crystal, case, functional, remark, "surface reaction energy ΔE, each adsorbate in its own cell [eV]"
the reaction AlH2(Me-amd)* → AlH2* + Me-amd* on Ru(0001), "Me-amd: N,N'-dimethylacetamidinate", rev-vdW-DF2, this method puts whole depositions too far uphill, 0.30